{"compound": "amorphous In-Ga-Zn oxide (In:Ga:Zn = 1:2:1)", "system": "O atom (bonded to 1 In and 2 Ga; 2.96 Å from the defect) at an O vacancy (charge +2; the missing O was bonded to 1 In, 1 Ga and 1 Zn; nearest metals Zn at 2.4 Å, Ga at 2.8 Å, In at 2.9 Å, Ga at 3.1 Å and Ga at 3.2 Å)", "method": "LAK on r²SCAN geometries", "remark": "such values missed their lab check; a learned potential made the glass", "¹⁷O quadrupolar coupling constant C_Q [MHz]": 5.56}
{"compound": "amorphous indium gallium oxide with an atomic In:Ga ratio of 2:1", "system": "O atom (bonded to 3 In and 1 Ga; 3.70 Å from the defect) at interstitial H (charge -1; as H on metal; nearest metals In at 1.8 Å, Ga at 2.5 Å, Ga at 2.8 Å, Ga at 2.9 Å and Ga at 3.0 Å)", "method": "r²SCAN", "remark": "such values missed their lab check; a learned potential made the glass; usually not the lowest form at this charge; includes a lasting rearrangement of the glass", "¹⁷O quadrupolar coupling constant C_Q [MHz]": 1.27, "ηQ": 0.81}
{"compound": "amorphous gallium zinc oxide with an atomic Ga:Zn ratio of 1:2", "system": "O atom (bonded to 1 Ga and 2 Zn; 3.24 Å from the defect) at an O vacancy holding one H (charge +1; as H on metal; the missing O was bonded to 1 Ga and 3 Zn; nearest metals Ga at 1.8 Å, Zn at 2.0 Å, Zn at 2.3 Å, Zn at 3.1 Å and Ga at 3.4 Å)", "method": "HSE06 on r²SCAN geometries", "remark": "such values missed their lab check; a learned potential made the glass; includes a lasting rearrangement of the glass", "¹⁷O quadrupolar coupling constant C_Q [MHz]": 6.83}
{"compound": "amorphous gallium zinc oxide with an atomic Ga:Zn ratio of 5:1", "system": "O atom (bonded to 2 Ga and 1 Zn at 1.80 to 2.13 Å), defect-free quenched configuration #4", "method": "r²SCAN with semicore states", "remark": "such values missed their lab check; a learned potential made the glass", "¹⁷O quadrupolar coupling constant C_Q [MHz]": 5.82}